Computed values

HgBeSe2 [I-42d, no. 122] by PBEsol, with HSE06's band energies => acoustic scattering fraction of the p-type resistivity ρ_ac/ρ (nearest 5%) 5 %, momentum relaxation time τ_m for holes 20 fs, c-axis hole mobility (tetragonal, trigonal or hexagonal crystal) 54 cm²/(V s), hole mobility μ_h along the most favorable axis, calculated with full matrix elements 54 cm²/(V s), absolute value of the Seebeck coefficient S at p = 10¹⁸ cm⁻³ (p-type, same model) 460 μV/K, valence-band DOS mass m*_DOS based on HSE06 band energies 0.78 m₀
magnesium metagermanate ilmenite by PBEsol, with HSE06's band energies => acoustic scattering fraction of the p-type resistivity ρ_ac/ρ (nearest 5%) 10 %, momentum relaxation time τ_m for holes 9 fs, c-axis hole mobility (tetragonal, trigonal or hexagonal crystal) 3 cm²/(V s), hole mobility μ_h along the most favorable axis, calculated with full matrix elements 7 cm²/(V s), absolute value of the Seebeck coefficient S at p = 10¹⁸ cm⁻³ (p-type, same model) 710 μV/K, valence-band DOS mass m*_DOS based on HSE06 band energies 9.70 m₀
digallium tritelluride (Ga2Te3) [Cc, no. 9] by PBEsol, with HSE06's band energies => acoustic scattering fraction of the p-type resistivity ρ_ac/ρ (nearest 5%) 5 %, momentum relaxation time τ_m for holes 43 fs, hole mobility μ_h along the most favorable axis, calculated with full matrix elements 370 cm²/(V s), absolute value of the Seebeck coefficient S at p = 10¹⁸ cm⁻³ (p-type, same model) 360 μV/K, valence-band DOS mass m*_DOS based on HSE06 band energies 0.39 m₀, p-type weighted mobility μ_p(m_d*/m_0)^(3/2) 56 cm²/(V s)